Simulation summary

- Ca4N2IBr (R-3m): r2SCAN, of the electrons alone, at long wavelengths RI 2.203, refractive index anisotropy (Δn) 0.024
- K4P3H7 (R3): r2SCAN, of the electrons alone, at long wavelengths RI 1.696, refractive index anisotropy (Δn) 0.075
- Sr5Ca4C9S3 (P21): r2SCAN, of the electrons alone, at long wavelengths RI 2.365, refractive index anisotropy (Δn) 0.346
- SnK2As2S6 (P-3): r2SCAN, of the electrons alone RI 2.365, refractive index anisotropy (Δn) 0.647
- Zn3ScP3 (R3m): r2SCAN, of the electrons alone, at long wavelengths RI 3.754, refractive index anisotropy (Δn) 0.007
- BaB2O4 (Pbcn): r2SCAN, of the electrons alone, at long wavelengths RI 1.632, refractive index anisotropy (Δn) 0.139; vs experiment: BaB2O4 (R3c): refractive index 1.67 (single crystal); BaB2O4 (beta, R3c): size of the birefringence 0.118
- MgLi2GeS4 (Pmn21): r2SCAN, of the electrons alone RI 2.021, refractive index anisotropy (Δn) 0.054
- PaKO3 (Pm-3m): r2SCAN, of the electrons alone, at long wavelengths RI 2.027, refractive index anisotropy (Δn) 0.000
- SbSeI (C2/m): r2SCAN, of the electrons alone RI 2.859, refractive index anisotropy (Δn) 1.083
- V2CaO6 (C2/m): r2SCAN, of the electrons alone, at long wavelengths RI 1.934, refractive index anisotropy (Δn) 0.247
- Mg2SrAs2 (I4/mmm): r2SCAN, of the electrons alone, at long wavelengths RI 2.923, refractive index anisotropy (Δn) 0.186
- SnZrRb2Te4 (C2/c): r2SCAN, of the electrons alone, at long wavelengths RI 2.708, refractive index anisotropy (Δn) 0.814
- LiGa(CN2)2 (C222): r2SCAN, of the electrons alone, at long wavelengths RI 1.748, refractive index anisotropy (Δn) 0.548
- WLiNaO4 (Cc): r2SCAN, of the electrons alone RI 1.584, refractive index anisotropy (Δn) 0.014
- GaLiO2 (I-42d): r2SCAN, of the electrons alone, at long wavelengths RI 1.769, refractive index anisotropy (Δn) 0.045; vs experiment: GaLiO2 (Pna21): refractive index 1.7477 (single crystal, at 500 nm, least principal value)
- LaSbO3 (P21/c): r2SCAN, of the electrons alone, at long wavelengths RI 2.032, refractive index anisotropy (Δn) 0.074